Computed values

Ni4O3 in Pm-3m by DFT-r2SCAN → heat of formation -0.83 eV per atom
ZnSCl2 in C2 by PBE0 → calculated lowest direct bandgap 4.87 eV, D_calc 1.98 g/cm³, energy relative to competing phases 5 meV per atom
BiO2 in C2/c by DFT-r2SCAN → D_calc 9.34 g/cm³, energy relative to competing phases -1 meV per atom, cohesive energy 3.75 eV per atom
Cu3SbS3 in P212121 by DFT-r2SCAN → calculated bandgap energy 1.21 eV; vs measured: Cu3SbS3 (I-43m): band gap 1.0 eV (approximate)
Ba7Ti8O24 in Pm-3m, (210) surface by r2SCAN+rVV10 → surface energy σ 1.27 J m-2
Ta26C27 in Fm-3m by DFT-r2SCAN → bulk modulus 325 GPa
ZnWO4 in Cmcm by r2SCAN+U → calculated lowest direct bandgap 4.82 eV
GaV5F24 in P-1 by r2SCAN+rVV10 → volume per atom 12.1 A^3/atom
Rh2TiIn in C2/m, (001) surface, sites: 2 by RPA, on RPBE's structures → RPA adsorption energy of CO -1.06 eV
(061)-oriented Ho2Ni2Pb surface in Cmmm, non-spin-polarized by DFT-r2SCAN → surface energy σ 1.20 J m-2
(10-11)-oriented MnFeSi surface in P-62m by DFT-r2SCAN → surface energy σ 2.07 J m-2
(10-12)-oriented InAlTeO6 surface in P-31c by r2SCAN+rVV10 (remark: about 1.0 eV less on a face of like energy) → semi-local DFT electron affinity (EA) 5.50 eV, VBM depth below vacuum (semi-local functional) 8.37 eV
GeSi2O6 in P32 by DFT-r2SCAN → bulk modulus 42 GPa
α-LiGaGeO4 by DFT-HSE06 → calculated bandgap energy 5.17 eV
(110)-oriented LiPd4 surface in I4/m by DFT-r2SCAN → work function 3.77 eV
Ta4PtZn2 in Immm by DFT-r2SCAN → heat of formation -0.15 eV per atom